First-principles data

formula	symmetry	system	theory	remark	result
Si–H bond oxidation in SiHF2-H by aqueous peracetic acid (PAA)	-	3 additional explicit water molecules, 1 M etchant, stepwise oxidation	r2SCAN-D4/SMD//B3LYP-D4	this method missed its lab check; the change with temperature is unreliable	lg(k/s⁻¹) per bond from Eyring theory at 80 °C and c(etchant) = 1 mol/L 8.0
non-crystalline In-Ga oxide of metal composition In:Ga = 1:2	-	O atom (bonded to 2 In and 1 Ga at 1.86 to 2.17 Å), quenched, defect-free, sample ID 1	LAK on r2SCAN geometries	such values missed their lab check; a learned potential made the glass	NQCC C_Q for ¹⁷O 4.53 MHz
cubic cobalt disilicide	Fm-3m, no. 225	phosphorus atoms randomly occupying silicon lattice sites, c = 5.8/100 per lattice site, or 9% relative to Si sites only	PBEsol	-	minimum P–P nearest-neighbor distance 2.71 angstrom; minimum P–Co nearest-neighbor distance 2.21 angstrom; minimum P–Si nearest-neighbor distance 2.59 angstrom; minimum Co–Co nearest-neighbor distance 3.48 angstrom; minimum Co–Si nearest-neighbor distance 2.24 angstrom; minimum Si–Si nearest-neighbor distance 2.58 angstrom
Ir atom occupying an Ru site in amorphous Ru50Zr50	-	arithmetic mean over sites	r²SCAN	a learned potential made the glass	Bader partial charge of iridium -1.87 e; VB(Ir) 24.1 Å3; magnetic moment of the iridium atom, m(Ir) 0.0 Bohr magnetons; d_min(Ir–X), X = any neighbouring atom 2.66 angstrom
gaseous CrOBr2	-	name: dibromooxochromium	ωB97M-V//ωB97X-D3(BJ)	-	GS spin multiplicity 3
amorphous Al2O3 with 7.2 OH/nm²	-	reaction C6H6O3P* + H* → C6H6 + HO3P* at a full inhibitor layer of phenylphosphonic acid (bound by PhPO3H2 + OH* → PC6H6O3* + H2O; 3.6 per nm²), 1.11 nm² of surface per supercell	r2SCAN+rVV10	one patch of a glass that a learned potential made; the slab has a lower form	transition-state Bader charge of the reacting O atom -1.50 e; transition-state Bader charge of the reacting H atom 0.49 e; transition-state Bader charge of the reacting P atom 3.64 e; transition-state Bader charge of the reacting C atom -0.45 e
F_O defect in a-In-Ga-Zn-O with a cation ratio of In:Ga:Zn = 1:1:4	-	site: O, original coordination: 2 Ga (1.85, 1.85 Å) + 1 Zn (1.92 Å), Fermi level: CBM, reference states: ½F2 and ½O2	HISS	a learned potential made the glass; not checked against measurements; one site in one model	charged-state formation energy (q = +1) 0.09 eV
reaction AlH(N(CH3)2)2* → Al(N(CH3)2)2* + H* on Al/Sc-terminated Al3Sc(111)	-	-	harmonic transition-state theory on r2SCAN+rVV10//rev-vdW-DF2	the same calculation in rev-vdW-DF2 missed its lab check on barriers	200 °C forward rate constant, log10(k/s⁻¹) 10.9; 300 °C forward rate constant, log10(k/s⁻¹) 11.4; 400 °C forward rate constant, log10(k/s⁻¹) 11.7; 300 °C reverse rate constant per site at unit coverages, log10(k/s⁻¹) 9.0; log10 of the reactive uptake coefficient per gas-surface collision at T = 300 °C 0.0
CH3NHCH2CH on the Ni/Si-terminated (111) surface of NiSi	-	-	RPBE//rev-vdW-DF2	the same calculation in rev-vdW-DF2 missed its lab check	formation energy relative to CH4(g), NH3(g) and H2(g) 2.89 eV
wurtzite AlN with Ga on 8.33% of the cation sites and Y on 8.33% of the cation sites	-	stress-free, one quasi-random Al40Ga4Y4N48 cell, single domain	PBEsol	not checked against measurements	elastic tensor component C11 329 GPa; elastic tensor component C12 135 GPa; elastic tensor component C13 112 GPa; elastic tensor component C33 309 GPa; elastic tensor component C44 94 GPa
two-atom system of uncharged Co and Hf in free space	-	lowest electronic state found, interaction energy divided by the bare nuclear Coulomb repulsion	scalar-relativistic r2SCAN	not checked against measurements	Coulomb screening factor for atoms 0.3 Å apart 0.114; Coulomb screening factor for atoms 0.35 Å apart 0.0877; Coulomb screening factor for atoms 0.4 Å apart 0.0675; Coulomb screening factor for atoms 0.45 Å apart 0.0526; Coulomb screening factor for atoms 0.5 Å apart 0.0417; Coulomb screening factor for atoms 0.6 Å apart 0.0268
amorphous InGaZnO_x (In/Ga/Zn molar ratio 1/3/2)	-	O atom (bonded to 1 In and 3 Zn at 2.02 to 2.10 Å), quenched, defect-free, sample ID 4	r2SCAN with semicore states	such values missed their lab check; a learned potential made the glass	NQCC C_Q for ¹⁷O -1.94 MHz
tetragonal titanium trialuminide	I4/mmm, no. 139	Cu-for-Al substitution (Cu_Al), energetically preferred inequivalent site, rich-limit μ set by the bulk elements or by vacancies forming spontaneously, secondary compounds excluded	PBEsol on r2SCAN geometries	not checked against measurements	solution energy of Cu under Ti-rich conditions, relative to bulk Cu 0.17 eV; solution energy of Cu under Al-rich conditions, relative to bulk Cu 0.71 eV
amorphous In-Ga-Zn oxide (In:Ga:Zn = 1:3:6)	-	O atom (bonded to 1 In, 1 Ga and 1 Zn at 1.80 to 2.14 Å), defect-free, quenched sample 2	r2SCAN with semicore states	such values missed their lab check; a learned potential made the glass	NQCC C_Q for ¹⁷O 5.23 MHz
Hf(NEtMe)4 adsorbed on Mo(110), with half a layer of O in threefold hollows (2×1)	-	non-dissociative adsorption, θ = 0.55 nm⁻²	vdW-DF2	at best metastable, as a reacted form is lower in r2SCAN+rVV10	shortest Hf_ads–O_surf bond distance 2.18 angstrom
amorphous InGaZnO4	-	O atom (neighbours Ga at 1.87 Å (which has 4 O), Ga at 1.87 Å (4 O), In at 2.11 Å (5 O); 2.53 Å from the defect) at an O vacancy holding one H (charge +1; as H on metal; the missing O was bonded to 3 In and 1 Ga; nearest metals In at 2.1 Å, In at 2.2 Å, Ga at 2.3 Å, In at 2.3 Å and Ga at 3.3 Å)	LAK on r2SCAN geometries	such values missed their lab check; a learned potential made the glass	NQCC C_Q for ¹⁷O 5.97 MHz; electric-field-gradient (EFG) asymmetry η 0.11